Computed values

orthorhombic Sr<sub>2</sub>Au<sub>2</sub>Al (100) surface (Fdd2), 8.1-Å-thick slab by PBEsol → surface formation energy 0.76 J m⁻²
cubic RuPdZnGa (110) surface (F-43m), 4.2-Å-thick slab by HSE06 (remark: doubtful: it includes the strain energy of another functional's geometry) → surface formation energy 1.67 J m⁻²